Computed values

crystal  symmetry  functional  result
K2Cr2SnS6  C2/m  r²SCAN  hole mass (along b) 1.6 m_e; hole mass (along a) 2.2 m_e
LiCuF3  Cc, No. 9  r²SCAN  hole mass (at 9° from c) 8.9 m_e; hole mass (at 9° from the normal to the bc plane) 17 m_e; hole mass (along b) 20 m_e
La2SF4  R-3m, No. 166  r²SCAN  hole mass (in the ab plane) 1.3 m_e
Ca3CoIrO6  C2/c, No. 15  r²SCAN+U  hole mass (at 6° from the normal to the bc plane) 6.9 m_e; hole mass (along b) 8.2 m_e; hole mass (at 6° from c) 12 m_e
Y2CrS4  Pca21, No. 29  r²SCAN  hole mass (along b) 1.4 m_e; hole mass (along a) 4.7 m_e; hole mass (along c) 5.1 m_e
Ca7H12Cl2  P-6, No. 174  r²SCAN  hole mass (in the ab plane) 47 m_e; hole mass (along c) 1.9 m_e
BaSr3Bi2O  I4mm, No. 107  r²SCAN+rVV10  hole mass (in the ab plane) 0.23 m_e; hole mass (along c) 13 m_e
CsKRuO4  P21/m  r²SCAN  hole mass (along b) 47 m_e; hole mass (at 5° from [101]) 48 m_e